DFT results

## HfZrO4 (P-4m2), -1.6% uniaxial strain along [110]
GW (G₀W₀@PBE) results
calculated bandgap: 5.88 eV

## Pd3Nb2Se8 (#55), at 3 GPa
PBEsol results
calculated bandgap: 0.30 eV